Task: estimate the r2SCAN on r2SCAN+rVV10 geometries result for a surface Zn atom (bonded to 4 O, and to F of the adsorbate; 1.1 Å below the adsorbate-free surface's top heavy atom) beside intact adsorbed ClF3 on hydroxylated (0001) surface of wurtzite ZnO with 5.6 bridging OH groups per nm² (adsorbate coverage of 0.92 per nm²) (remark: the slab has an unscreened polarization field; partly dissociated, with a bond stretched by over 18%; at best metastable, as a reacted form is lower; a bond of the surface opens).
Answer: atoms-in-molecules (AIM) charge on Zn in the ground state 1.35 e and Zn Bader charge (core-hole state, incl. hole charge) 1.94 e

Task: estimate the r2SCAN+rVV10 result for single Zn atom on suspended single-layer 1T-TiS₂ with one V_S in the top face (adsorbed from below).
Answer: Zn Bader charge 0.97 e and shortest zinc–sulfur distance 2.21 Å

Task: estimate the r2SCAN result for Zn migration by the interstitial mechanism in W (Pm-3n).
Answer: Bader charge of Zn in the lowest-energy configuration -0.63 e, Zn magnetic moment in the lowest-energy configuration 0 μB, ground-state relaxation volume 17.5 Å3 and shortest Zn–W interatomic distance in the most stable configuration 2.27 Å